First-principles data

r2SCAN meta-GGA gives a Ga atom (with a share of the trapped electrons; neighbours O at 1.86, 1.91 and 1.96 Å; nearest metal Ga at 2.42 Å; 1.7 Å from the defect) at an O vacancy (charge 0; the missing O was bonded to 3 Ga; nearest metals Ga at 1.7 Å, Ga at 2.2 Å, Ga at 2.2 Å, Ga at 3.4 Å and Ga at 3.5 Å) in amorphous In-Ga mixed oxide with a molar In-to-Ga ratio of 1:5 (remark: a learned potential made the glass; includes a lasting rearrangement of the glass) a gain ΔNs in sphere-integrated s-state occupation, referenced to the same atom in the defect-free system of 0.10.
optB88-vdW//rev-vdW-DF2 predicts that NO adsorbed on the (0001) surface of ruthenium precovered with 1.3 dmpd per nm² (1.59 nm² cell, dmpd: 2,4-dimethylpentadienyl) (remark: the same calculation in rev-vdW-DF2 missed its lab check on clean surfaces; the clean surface's cell may differ in width) has a shift in adsorption energy vs. the clean surface (positive if weaker) of -0.20 eV.